Task: estimate the r²SCAN+rVV10 result for the reaction SiH4(g) + Cl* → H* + SiH3Cl(g) (exchange with a surface group; the two bonds swap partners) at a surface Ge atom on Cl-terminated Ge(001)-(2×1) (2.56 nm² cell).
Answer: ZPE(TS) − ZPE(adsorbed state) -0.03 eV, ZPE correction to the apparent activation barrier, measured from the separated reactants 0.02 eV, zero-point energy correction to the adsorption energy before reaction 0.05 eV and difference in zero-point energy between the separated products and the separated reactants (products minus reactants) 0.03 eV

Q: What does r²SCAN+rVV10 give for the etch step *SnF + HF(g) → *SnF-F + H (on 1 O) (HF splitting its H-F bond) on fluorinated rutile SnO2(110), with 4.7 terminal F and 4.7 bridging F per nm² (1.29 nm² cell) (remark: sensitive to the slab's thickness)?
A: The zero-point vibrational energy (ZPVE) correction to the barrier height from the adsorbed state is -0.06 eV, the change in zero-point energy from the separated reactants to the transition state is 0.02 eV, the ZPE correction to the reactant adsorption energy is 0.08 eV and the ΔE_ZPE for forming the product from the separated reactants is 0.12 eV.